Relaxed structures from a DFT study of Mg on Ga's site next to interstitial Be in GaN (P63mc)

They can include metastable forms, forms that only their symmetry keeps from distorting, and reference structures, such as a clean host or a free molecule. Many lattices were held, and may come from another functional. Learned potentials proposed many of the starting structures, and made any amorphous part.

A supercell with the defect (1 Be, 35 Ga, 1 Mg and 36 N atoms, charge +1), relaxed in r2SCAN:
73
Lattice="-7.9599 2.7574 5.1846 7.9599 -2.7574 5.1846 4.7759 8.2721 5.1846" pbc="T T T"
N 0.024 1.749 1.945
Ga -1.607 0.91 2.604
Ga 1.621 0.855 2.598
N 6.374 -1.834 4.547
N 1.6 0.902 4.546
N 4.756 0.91 4.546
N -3.163 3.687 4.528
N 3.149 3.678 4.52
N -1.587 0.921 4.552
N -0.006 3.648 4.596
Ga 6.346 1.818 5.112
Ga 4.776 -0.931 5.179
Ga -3.169 1.848 5.183
Ga 0.011 1.801 5.218
Ga 3.174 1.843 5.182
Ga -1.597 4.607 5.222
Ga 1.584 4.592 5.206
Ga 4.743 4.612 5.177
Ga 3.212 7.369 5.22
Be 7.929 2.767 6.946
N 4.801 -0.879 7.133
N -3.194 1.813 7.138
N 3.218 1.857 7.134
N 6.536 1.876 7.109
N 8.008 4.422 7.108
N -4.799 4.605 7.127
N 1.542 4.601 7.144
N 4.622 4.677 7.082
N 6.387 7.292 7.139
N 0.027 1.832 7.153
N -1.62 4.579 7.171
N -0.007 7.371 7.174
N 3.163 7.379 7.151
Ga -1.568 0.948 7.786
Ga 1.627 0.917 7.779
Ga 4.823 0.959 7.762
Ga -3.212 3.665 7.776
Ga -0.021 3.67 7.771
Ga 3.143 3.703 7.764
Ga -4.815 6.439 7.774
Ga -1.619 6.44 7.764
Ga 1.584 6.438 7.765
Ga 4.741 6.445 7.776
Ga 7.969 6.362 7.764
Ga 0.026 9.216 7.777
Ga 7.953 0.714 7.886
Mg 6.158 3.796 7.908
Ga 9.721 3.779 7.887
N 1.607 0.912 9.729
N 0.001 3.663 9.721
N 3.189 3.675 9.734
N -1.609 6.439 9.727
N 1.603 6.432 9.717
N 4.778 6.433 9.733
N 7.972 6.403 9.713
N -3.176 9.21 9.725
N 0.015 9.206 9.733
N 9.573 3.686 9.783
N 6.356 3.682 9.875
Ga 1.605 4.583 10.293
Ga 0.005 7.372 10.294
Ga 0.014 1.825 10.358
Ga 3.193 1.834 10.356
Ga 4.768 4.606 10.412
Ga 7.947 4.587 10.41
Ga 6.381 7.333 10.359
Ga 3.193 7.353 10.359
Ga -1.585 10.105 10.372
N 1.441 4.677 12.31
N 3.253 7.39 12.313
N 6.402 7.358 12.311
N 4.72 4.616 12.355
Ga 4.823 6.454 12.972

A supercell with the defect (1 Be, 35 Ga, 1 Mg and 36 N atoms, charge +1), relaxed in HSE06:
73
Lattice="-7.9599 2.7574 5.1846 7.9599 -2.7574 5.1846 4.7759 8.2721 5.1846" pbc="T T T"
N 0.023 1.753 1.948
Ga -1.607 0.909 2.604
Ga 1.619 0.857 2.597
N 6.374 -1.833 4.548
N 1.6 0.902 4.547
N 4.758 0.911 4.547
N -3.163 3.687 4.53
N 3.149 3.678 4.522
N -1.587 0.921 4.553
N -0.005 3.648 4.595
Ga 6.349 1.819 5.108
Ga 4.777 -0.93 5.178
Ga -3.17 1.847 5.182
Ga 0.011 1.801 5.218
Ga 3.174 1.843 5.181
Ga -1.597 4.607 5.222
Ga 1.585 4.592 5.205
Ga 4.744 4.613 5.179
Ga 3.211 7.37 5.219
Be 7.928 2.768 6.944
N 4.8 -0.881 7.134
N -3.193 1.813 7.138
N 3.218 1.857 7.135
N 6.537 1.872 7.108
N 8.013 4.423 7.106
N -4.799 4.605 7.129
N 1.543 4.601 7.144
N 4.621 4.678 7.083
N 6.386 7.294 7.139
N 0.025 1.832 7.153
N -1.619 4.579 7.172
N -0.005 7.371 7.174
N 3.163 7.379 7.151
Ga -1.568 0.947 7.785
Ga 1.625 0.917 7.778
Ga 4.819 0.955 7.763
Ga -3.211 3.665 7.776
Ga -0.019 3.669 7.768
Ga 3.144 3.703 7.762
Ga -4.81 6.436 7.776
Ga -1.618 6.439 7.762
Ga 1.586 6.438 7.763
Ga 4.74 6.445 7.775
Ga 7.969 6.368 7.765
Ga 0.024 9.214 7.776
Ga 7.953 0.717 7.886
Mg 6.16 3.795 7.909
Ga 9.719 3.778 7.887
N 1.607 0.912 9.73
N 0.001 3.663 9.72
N 3.187 3.675 9.735
N -1.608 6.439 9.727
N 1.604 6.432 9.717
N 4.778 6.433 9.734
N 7.972 6.404 9.714
N -3.176 9.21 9.726
N 0.015 9.204 9.733
N 9.574 3.686 9.781
N 6.355 3.682 9.882
Ga 1.603 4.584 10.29
Ga 0.006 7.37 10.29
Ga 0.014 1.825 10.359
Ga 3.192 1.834 10.355
Ga 4.767 4.606 10.412
Ga 7.947 4.587 10.409
Ga 6.38 7.334 10.359
Ga 3.193 7.353 10.36
Ga -1.585 10.105 10.371
N 1.439 4.678 12.31
N 3.25 7.388 12.316
N 6.4 7.357 12.313
N 4.72 4.616 12.356
Ga 4.821 6.454 12.972

A supercell with the defect (1 Be, 35 Ga, 1 Mg and 36 N atoms, charge +1), relaxed in PBEsol:
73
Lattice="-7.9599 2.7574 5.1846 7.9599 -2.7574 5.1846 4.7759 8.2721 5.1846" pbc="T T T"
N 0.024 1.748 1.946
Ga -1.608 0.912 2.605
Ga 1.621 0.855 2.599
N 6.374 -1.833 4.547
N 1.6 0.902 4.546
N 4.756 0.91 4.546
N -3.163 3.687 4.529
N 3.149 3.677 4.521
N -1.587 0.921 4.552
N -0.006 3.648 4.596
Ga 6.347 1.817 5.11
Ga 4.776 -0.931 5.179
Ga -3.17 1.847 5.183
Ga 0.011 1.8 5.218
Ga 3.174 1.843 5.183
Ga -1.598 4.606 5.223
Ga 1.585 4.592 5.205
Ga 4.742 4.613 5.177
Ga 3.211 7.37 5.22
Be 7.931 2.765 6.928
N 4.799 -0.88 7.133
N -3.193 1.814 7.138
N 3.217 1.858 7.135
N 6.533 1.869 7.108
N 8.013 4.428 7.106
N -4.799 4.604 7.127
N 1.54 4.601 7.143
N 4.614 4.682 7.079
N 6.386 7.293 7.139
N 0.026 1.831 7.153
N -1.62 4.578 7.172
N -0.005 7.371 7.175
N 3.162 7.381 7.151
Ga -1.568 0.948 7.786
Ga 1.627 0.917 7.779
Ga 4.821 0.957 7.762
Ga -3.212 3.665 7.777
Ga -0.021 3.669 7.77
Ga 3.141 3.704 7.763
Ga -4.813 6.437 7.775
Ga -1.618 6.439 7.763
Ga 1.586 6.438 7.764
Ga 4.739 6.448 7.776
Ga 7.97 6.364 7.764
Ga 0.025 9.215 7.777
Ga 7.954 0.714 7.887
Mg 6.156 3.798 7.91
Ga 9.721 3.778 7.887
N 1.607 0.912 9.729
N 0.002 3.662 9.72
N 3.189 3.675 9.733
N -1.609 6.439 9.728
N 1.605 6.431 9.716
N 4.778 6.433 9.733
N 7.973 6.403 9.713
N -3.176 9.211 9.725
N 0.015 9.206 9.733
N 9.573 3.686 9.783
N 6.356 3.681 9.885
Ga 1.605 4.583 10.292
Ga 0.007 7.371 10.292
Ga 0.014 1.824 10.36
Ga 3.192 1.833 10.356
Ga 4.767 4.606 10.414
Ga 7.948 4.587 10.411
Ga 6.381 7.333 10.36
Ga 3.193 7.353 10.361
Ga -1.585 10.105 10.373
N 1.446 4.674 12.31
N 3.254 7.389 12.313
N 6.401 7.357 12.311
N 4.72 4.616 12.357
Ga 4.823 6.455 12.973

A supercell with the defect (1 Be, 35 Ga, 1 Mg and 36 N atoms, charge +1), relaxed in RPBE:
73
Lattice="-7.9599 2.7574 5.1846 7.9599 -2.7574 5.1846 4.7759 8.2721 5.1846" pbc="T T T"
N 0.025 1.746 1.944
Ga -1.608 0.912 2.606
Ga 1.622 0.853 2.598
N 6.374 -1.834 4.547
N 1.6 0.902 4.546
N 4.755 0.91 4.547
N -3.162 3.687 4.527
N 3.149 3.678 4.519
N -1.587 0.922 4.553
N -0.006 3.649 4.599
Ga 6.346 1.819 5.112
Ga 4.775 -0.931 5.179
Ga -3.169 1.849 5.184
Ga 0.011 1.799 5.22
Ga 3.173 1.844 5.182
Ga -1.597 4.608 5.221
Ga 1.585 4.592 5.206
Ga 4.743 4.612 5.177
Ga 3.212 7.37 5.221
Be 7.931 2.765 6.93
N 4.801 -0.877 7.133
N -3.195 1.813 7.138
N 3.219 1.859 7.134
N 6.532 1.879 7.113
N 8.004 4.424 7.111
N -4.8 4.605 7.126
N 1.541 4.601 7.145
N 4.624 4.675 7.081
N 6.387 7.29 7.139
N 0.028 1.832 7.155
N -1.622 4.579 7.172
N -0.008 7.372 7.175
N 3.162 7.38 7.153
Ga -1.569 0.949 7.786
Ga 1.629 0.917 7.779
Ga 4.825 0.962 7.761
Ga -3.215 3.665 7.777
Ga -0.022 3.67 7.771
Ga 3.144 3.703 7.764
Ga -4.818 6.439 7.772
Ga -1.621 6.44 7.762
Ga 1.584 6.438 7.765
Ga 4.741 6.445 7.776
Ga 7.969 6.358 7.763
Ga 0.027 9.217 7.777
Ga 7.952 0.712 7.889
Mg 6.16 3.796 7.908
Ga 9.722 3.78 7.89
N 1.607 0.912 9.729
N 0 3.662 9.723
N 3.19 3.674 9.734
N -1.61 6.44 9.728
N 1.604 6.432 9.718
N 4.779 6.433 9.733
N 7.973 6.402 9.712
N -3.176 9.21 9.725
N 0.015 9.206 9.734
N 9.573 3.686 9.786
N 6.357 3.681 9.872
Ga 1.605 4.583 10.293
Ga 0.004 7.372 10.294
Ga 0.014 1.825 10.359
Ga 3.193 1.833 10.355
Ga 4.768 4.606 10.411
Ga 7.947 4.586 10.409
Ga 6.382 7.332 10.358
Ga 3.192 7.353 10.359
Ga -1.585 10.105 10.372
N 1.444 4.675 12.311
N 3.254 7.391 12.311
N 6.403 7.358 12.31
N 4.718 4.617 12.356
Ga 4.824 6.455 12.971
